DFT results

At the HSE06@PBE level, monoclinic NbTaSb2O10 [Pm, #6] shows a computed band gap of 2.59 eV. According to GGA-PBEsol, orthorhombic TeSeMoO9 [Amm2, #38] has a computed band gap of 0.00 eV. According to PBE+D3(BJ), trigonal ZnCdMgSe3 [P3m1, #156] has a computed band gap of 1.04 eV. At the GGA-PBEsol level, tetragonal SrLi4Se2I2 [P4/mmm, #123] shows a computed band gap of 1.99 eV.